Simulation summary

Formula & Space group & Functional & Result \\
\hline
monoclinic Cs$_2$Co$_3$RhF$_{12}$ & C2/m & r2SCAN+U & bulk resistivity times mean free path along the axis where the product is largest 302 ×10⁻¹⁶ Ω m²; spin polarisation of the current -6 % \\
orthorhombic NbW$_2$MoB$_4$ & Amm2 & r²SCAN & bulk resistivity times mean free path along the axis where the product is largest 11.4 ×10⁻¹⁶ Ω m² \\
tetragonal LaIr$_2$Si$_2$ & I4/mmm & r²SCAN & bulk resistivity times mean free path along the axis where the product is largest 27.1 ×10⁻¹⁶ Ω m² \\
hexagonal Nb$_4$SnGeC$_2$ & P-6m2 & r²SCAN & bulk resistivity times mean free path along the axis where the product is largest 23.5 ×10⁻¹⁶ Ω m² \\
monoclinic La$_6$ScIn$_2$ & C2/m & r²SCAN & bulk resistivity times mean free path along the axis where the product is largest 52.9 ×10⁻¹⁶ Ω m² \\
tetragonal TiIrPtAl & I-4m2 & r²SCAN & bulk resistivity times mean free path along the axis where the product is largest 87.1 ×10⁻¹⁶ Ω m² \\
orthorhombic Sc$_3$HfRh$_2$ & Pmc2$_1$ & r²SCAN & bulk resistivity times mean free path along the axis where the product is largest 52.4 ×10⁻¹⁶ Ω m² \\
tetragonal CaNi$_4$Ga$_8$ & I4/mmm & r²SCAN & bulk resistivity times mean free path along the axis where the product is largest 20.9 ×10⁻¹⁶ Ω m² \\